| formula | space group | theory | net magnetic moment μ [μB/atom] |
|---|---|---|---|
| TaI2Cl2 | #71 | HSE06+D3 | 0.00 |
| double perovskite Mn2CrSbO6 | - | r2SCAN+U | 0.00 |
| gadolinium sulfide (GdS2) | #14 | r2SCAN+rVV10 | 0.00 |
| CdSnBi2 | I-42d | r2SCAN+rVV10 | 0.00 |
| BaAu2SiSe4 | C2221 | r2SCAN+rVV10 | 0.00 |
| BiHg2I2 | P-1 | r2SCAN+rVV10 | 0.00 |
| HfGeTe | P4/nmm | vdW-DF-cx | 0.00 |
| Hg2BeTe3 | Cmc21 | HSE06 | 0.00 |
| ScSbTe3 | #160 | HSE06+D3 | 0.00 |
| lutetium tungsten oxide (Lu2WO6) | #19 | r2SCAN | 0.00 |
| PdPt2Sb2 | R-3m | r2SCAN | 0.00 |
| Ca2SnGeN4 | #31 | r2SCAN | 0.00 |